[r²SCAN+rVV10] rhombohedral SrAl (R3̄m, no. 166): density of states within about 0.2 eV of the Fermi level = 0.516 states/eV per atom, mean Fermi velocity = 3.384 10⁵ m/s
[r2SCAN] tetragonal Y₂AuAg₃(110) surface (P4mm, no. 99), 5.2 Å film: density of states within about 0.2 eV of the Fermi level = 0.857 states/eV per atom
[r2SCAN] CaYPt2 (Fm-3m), (110) surface, 12.1 Å film (remark: doubtful): density of states within about 0.2 eV of the Fermi level = 0.549 states/eV per atom
[r²SCAN+SOC] rhombohedral ScPt₂Zn₂Ga₂(0001) surface (R3̄m, no. 166), 13.8 Å film: density of states within about 0.2 eV of the Fermi level = 0.447 states/eV per atom
[PBEsol+SOC] hexagonal Fe(101̄0) surface (P6/mmm, no. 191), 4.5 Å film: density of states within about 0.2 eV of the Fermi level = 1.189 states/eV per atom, largest spin moment on one atom = 2.777 μB, largest orbital moment on one atom, in size = 0.077 μB
[HISS+SOC] orthorhombic ZrAu₃(100) surface (Pmmn, no. 59), 12.0 Å film: density of states within about 0.2 eV of the Fermi level = 0.436 states/eV per atom
[r²SCAN+rVV10] perovskite CaRuO₃(001) surface, 10.6 Å film: density of states within about 0.2 eV of the Fermi level = 0.212 states/eV per atom, spin polarisation near the Fermi level = -99.65 %
[PBEsol] NbV₂Ga₂, (001)-oriented film, about 10 Å thick ({110} on the underlying tetragonal axes), with W for the outermost V: density of states within about 0.2 eV of the Fermi level = 0.956 states/eV per atom
[LDA+SOC] cubic Cs₂WBr₆(111) surface (Fm3̄m, no. 225), 6.1 Å film: density of states within about 0.2 eV of the Fermi level = 1.130 states/eV per atom
[HSE06] GeSi3C (R-3m), (11-20) surface, 5.4 Å film: density of states within about 0.2 eV of the Fermi level = 0.198 states/eV per atom
[HSEsol+SOC] In2BiO5 (C2/c), (100) surface, 10.3 Å film (remark: doubtful: the cell's symmetry or starting geometry may have kept it from a lower structure): density of states within about 0.2 eV of the Fermi level = 0.218 states/eV per atom
[PBEsol] LaPd2Ga (P63/mmc), (10-10) surface, 7.6 Å film (remark: doubtful): density of states within about 0.2 eV of the Fermi level = 0.633 states/eV per atom
[LDA] hexagonal Y₃CuAl₃Ge₂(101̄0) surface (P6̄2m, no. 189), 6.0 Å film: density of states within about 0.2 eV of the Fermi level = 0.344 states/eV per atom
[PBEsol] monoclinic ZrPdGe(010) surface (P2₁/m, no. 11), 5.9 Å film: density of states within about 0.2 eV of the Fermi level = 0.650 states/eV per atom
[PBEsol] ZrPd2Zn2, (100) film, about 11 Å thick (on the ordered crystal's own axes), with Pt for the outermost Pd: density of states within about 0.2 eV of the Fermi level = 0.694 states/eV per atom
[LDA] tetragonal ordered Zr₀.₈Ti₀.₂C(110) surface (I4/mmm, no. 139), 9.2 Å film: density of states within about 0.2 eV of the Fermi level = 0.168 states/eV per atom
[r²SCAN+rVV10] orthorhombic Ti₃CN₂(001) surface (Cmcm, no. 63), 8.5 Å film: density of states within about 0.2 eV of the Fermi level = 0.309 states/eV per atom
[HSE06] orthorhombic Ca₂PtP(010) surface (Amm2, no. 38), 6.4 Å film: density of states within about 0.2 eV of the Fermi level = 0.475 states/eV per atom
[r2SCAN] CoAu₅, (101)-oriented film, about 11 Å thick ({331} on the underlying cubic axes), with Zn for the outermost Au: density of states within about 0.2 eV of the Fermi level = 0.371 states/eV per atom, spin polarisation near the Fermi level = -22.58 %, largest spin moment on one atom = 2.163 μB
[PBEsol] orthorhombic LaPdGa₂Si(010) surface (Imm2, no. 44), 12.6 Å film: density of states within about 0.2 eV of the Fermi level = 0.423 states/eV per atom
[HISS+SOC] cubic ScAuZnIn(110) surface (F4̄3m, no. 216), 11.7 Å film: density of states within about 0.2 eV of the Fermi level = 0.300 states/eV per atom
[r2SCAN] orthorhombic HfPt₃Pd₄ (Immm, no. 71): density of states within about 0.2 eV of the Fermi level = 0.801 states/eV per atom
[r²SCAN+D3(BJ)-ATM+SOC] orthorhombic Hf₂TiMoN₂(010) surface (Amm2, no. 38), 14.9 Å film: density of states within about 0.2 eV of the Fermi level = 0.586 states/eV per atom
[PBEsol] tetragonal Y₃NbRu₄(110) surface (P4/mmm, no. 123), 4.6 Å film: density of states within about 0.2 eV of the Fermi level = 0.742 states/eV per atom
[PBEsol] orthorhombic Cu₃AsSe₄(010) surface (Pmn2₁, no. 31), 13.4 Å film: density of states within about 0.2 eV of the Fermi level = 0.508 states/eV per atom
[HSE06] YScSi (I4/mmm): density of states within about 0.2 eV of the Fermi level = 0.837 states/eV per atom
[r2SCAN] Zr3SiN (Cmcm), (100) surface, 5.1 Å film: density of states within about 0.2 eV of the Fermi level = 0.722 states/eV per atom
[BEEF-vdW] monoclinic Y₆CSe₃S₂(010) surface (C2/m, no. 12), 11.6 Å film: density of states within about 0.2 eV of the Fermi level = 0.624 states/eV per atom
[PBEsol] trigonal TaSi₂C₃ (P3m1, no. 156): density of states within about 0.2 eV of the Fermi level = 0.436 states/eV per atom
[vdW-DF3-opt2] monoclinic La₃Au₂As₄ (C2/m, no. 12): density of states within about 0.2 eV of the Fermi level = 0.318 states/eV per atom
[r2SCAN] tetragonal CoPtCuAl₅(110) surface (P4mm, no. 99), 10.0 Å film: density of states within about 0.2 eV of the Fermi level = 0.350 states/eV per atom, spin polarisation near the Fermi level = 2.84 %, largest spin moment on one atom = 1.187 μB
[HSE12s+SOC] BaPdInSn2, (100) film, about 10 Å thick (on the ordered crystal's own axes), with Ga for the outermost In: density of states within about 0.2 eV of the Fermi level = 0.444 states/eV per atom